DFT results

(11-20)-oriented MoRuGe surface in P-6m2, slab thickness = 10.5 Å by optPBE-vdW -> workfunction 4.81 eV
(100)-oriented V3Ru4Ni surface in I4/mmm, slab thickness = 4.2 Å by DFT (PBEsol) -> N(E) within ~0.2 eV of EF 1.411 states/eV per atom